Within DFT-r2SCAN, Cd1 In2 Sn1 Sr1 (space group I4mm) is found to have a formation energy per atom of -0.38 eV per atom.
Within DFT (LDA), MnCo3Ga4 (space group P4/mmm) (remark: doubtful: it includes the strain energy of another functional's geometry) is found to have a formation energy per atom of -0.23 eV per atom.
Ba3 Sn16 Sr5 (space group Pm) was studied in DFT-HSE06, where its formation energy per atom equals -0.51 eV per atom.
Within DFT (LDA), Ga2 In2 N1 Sb3 (space group P3m1) is found to have a formation energy per atom of 0.09 eV per atom.